Calculated properties

Nb3VSe6 [P6322] (+2.25% [1-100] uniaxial strain) was studied in PET-OMat-S (machine-learned potential), where its energy relative to the unstrained cell equals 3.980 meV/atom and its uniaxial stress, positive in tension equals 2.802 GPa.
Within DFT (r2SCAN), 2H-CuAlO2 [P63/mmc] (+1.2% biaxial strain in the (0001) plane) is found to have an energy relative to the unstrained cell of 3.213 meV/atom and a mean in-plane stress, positive in tension of 4.237 GPa.
InNbO4 [Cmmm] (+3.6% biaxial strain in the (010) plane) was studied in DFT-PBE, where its energy relative to the unstrained cell equals 48.25 meV/atom and its mean in-plane stress, positive in tension equals 15.28 GPa.
cubic calcium difluoride (under biaxial strain of +1.2% in the (001) plane) was studied in DFT-PBEsol, where its energy relative to the unstrained cell equals 2.083 meV/atom and its mean in-plane stress, positive in tension equals 2.151 GPa.
Within DFT (r2SCAN), TaNb3P4 [Pmm2] (+2.4% biaxial strain in the (010) plane) is found to have an energy relative to the unstrained cell of 17.85 meV/atom and a mean in-plane stress, positive in tension of 7.484 GPa.
Within GFN1-xTB (tight binding), titanium(IV) oxide [P3121] (+1.6% [1-100] uniaxial strain) (remark: doubtful) is found to have an energy relative to the unstrained cell of 0.642 meV/atom and a uniaxial stress, positive in tension of 0.769 GPa.
Within DFT-PBEsol, silicon(IV) oxide [Ama2] (under biaxial strain of -2% in the (100) plane) is found to have an energy relative to the unstrained cell of 2.907 meV/atom and a mean in-plane stress, positive in tension of -1.160 GPa.
Within MACE-MPA-0 (machine-learned potential), W3MoO12 [Pmm2] (under biaxial strain of -1.6% in the (001) plane) is found to have an energy relative to the unstrained cell of 9.639 meV/atom and a mean in-plane stress, positive in tension of -6.595 GPa.